Calculated properties

amorphous Ga-Zn-O with Ga:Zn = 1:5, Zn atom (bonded to 4 O; 3.88 Å from the defect) at interstitial H (charge +1; as a hydroxyl; nearest metals Ga at 2.5 Å, Zn at 2.6 Å, Zn at 2.9 Å, Zn at 2.9 Å and Zn at 3.0 Å)
functional: r²SCAN
remark: such values missed their lab check; a learned potential made the glass
electric quadrupole interaction constant C_Q(⁶⁷Zn): -19.0 MHz
electric field gradient asymmetry parameter: 0.83

Si(100)-(2×1) with coadsorbed NH₂ and H (one pair per dimer, all NH₂ along one edge of the dimer row), band of the rock of CH3 bonded to N (mixed with the rock of CH3 bonded to C; rock of CH2 bonded to C and N; the higher in wavenumber of 2 such; 3 modes per cell) at the reacting site after the step N-H* + Hf(NEtMe)4 → N-Hf(NEtMe)3* + HNEtMe, computational cell 1.2 nm² in area
functional: GGA-PBEsol
remark: not checked against measurements; the product may have lower forms; rough, from few k-points
in-plane infrared intensity I_x + I_y per cell: 120 km/mol

the reaction TiCpCl3* + H* → TiCl3* + CpH* on Si-terminated C54-TiSi2(111) precovered with 13.9 H per nm², 1.36 nm² cell
functional: harmonic transition-state theory on rev-vdW-DF2
remark: this method missed its lab check on clean surfaces' barriers; the surface itself rearranges; the barrier may be too high, as the path starts above the reactants' lowest state; the layer rearranges into a higher form than its reference, and a lower one may exist; may include a further rebuilding of the surface; only an estimate, as no saddle converged; may be too fast, as any rise to the separated fragments isn't counted; further bonds break past the saddle
base-10 logarithm of the per-site forward rate constant in s⁻¹ at 200 °C and unit coverages: -27.3
base-10 logarithm of the per-site forward rate constant in s⁻¹ at 300 °C and unit coverages: -20.3
base-10 logarithm of the per-site forward rate constant in s⁻¹ at 400 °C and unit coverages: -15.4

reaction MoH2Cp2* → MoHCp2* + H* on Mo(321) precovered with 1.8 (Cp) per nm², slab area 1.67 × 10⁻¹⁴ cm² per cell
functional: harmonic transition-state theory on optB88-vdW//rev-vdW-DF2
remark: the same calculation in rev-vdW-DF2 missed its lab check on clean surfaces' barriers; an adsorbate's ring lies on the surface, and has nearly left its metal; an adsorbed state may be short-lived; it may split as it lands; may be too fast, as any rise to the separated fragments isn't counted
decadic logarithm of the forward rate coefficient in s⁻¹ at 200 °C: 13.0
decadic logarithm of the forward rate coefficient in s⁻¹ at 300 °C: 13.1
decadic logarithm of the forward rate coefficient in s⁻¹ at 400 °C: 13.1